Calculated properties

formula; space group; theory; unscreened plasma energy of the conduction electrons [eV]; minimum unscreened ħω_p over polarizations [eV]; first (lowest) plasmon energy [eV]; localized surface plasmon resonance quality factor −ε1/ε2 at 633 nm; solar-weighted absorptance of an optically thick sample [%]; VLT (10 nm film) [%]
BaMgZn2Al intermetallic; I-4m2, no. 119; r2SCAN; 4.31; 4.25; 10.77; 0.06; 39; 22
IrPtZn2 intermetallic; P4/mmm, no. 123; r2SCAN; 6.18; 5.78; 19.57; 0.09; 38; 24